DFT-r2SCAN gives NaYRuH6 (F-43m) (T/K = 600) a phonon frequency below which 90% of the heat is carried for a grain size of 100 nm of 179 cm^-1. GW (G0W0 from r²SCAN) gives BaCuSeF (P4/nmm) a calculated electronic band gap of 2.91 eV. Experimentally, it has a band gap of 3.0 eV (P4/nmm, 298 K, bulk, undoped). r²SCAN+rVV10 shifted to the HSE06 gap gives C18H10F8 (P-1) an Abbe number (νd) of 2.8. r²SCAN+rVV10 predicts that the 197Au Mössbauer spectrum of AgAuGa2Te4 (I-4) has an Au quadrupole splitting of 0.44 mm/s, a Vzz at the Au nucleus of 4.16 ×10²¹ V/m² and an EFG asymmetry parameter η at the Au site of 0.00.